First-principles data

* ordered Y<sub>3</sub>Ta<sub>0.5</sub>Nb<sub>0.5</sub>O<sub>7</sub> (C2/m), neutral point defect v<sub>O</sub> (site 4 of 5), supercell of 44 atoms: r2SCAN (remark: doubtful: two programs disagree under PBEsol) calculated gap between filled and empty levels 0.548 eV
* Ti7Sn4 (R-3m), (10-11) surface, 4.8 Å film: r2SCAN+D3(BJ)-ATM work function 4.02 eV
* ζ′-Au<sub>5</sub>Sn, point defect Nb<sub>Au</sub> (next to 10 Au and 2 Sn), 1 of 20 replaced: HSE12s density of states within about 0.4 eV of the Fermi level 0.302 states/eV per atom
* PtNi<sub>2</sub>Te<sub>3</sub>Se<sub>3</sub> (R3): r2SCAN+rVV10 formation energy -0.33 eV per atom
* intermetallic ScCu<sub>5</sub>Ga<sub>7</sub> (Cm), point defect Si<sub>Ga</sub> (next to 4 Cu, 9 Ga and 1 Sc), 1 of 14 replaced: r2SCAN density of states within about 0.4 eV of the Fermi level 0.247 states/eV per atom
* intermetallic ZrCuGa (Imm2), neutral point defect Cu<sub>Zr</sub> (site 2 of 2), supercell of 24 atoms: MS-B86bl density of states within about 0.4 eV of the Fermi level 0.583 states/eV per atom
* In4GaAs3Sb2 (Cm), neutral In vacancy (site 4 of 4), 30-atom cell, from the pure elements: HSE06 (remark: doubtful: it includes the strain energy of another functional's geometry) formation energy 3.79 eV
* MnTi<sub>3</sub>C<sub>2</sub>As<sub>2</sub> (P3m1), point defect B<sub>C</sub> (next to 3 Mn and 3 Ti), 1 of 8 replaced: PET-OMat-S (machine-learned potential) substitution energy 0.03 eV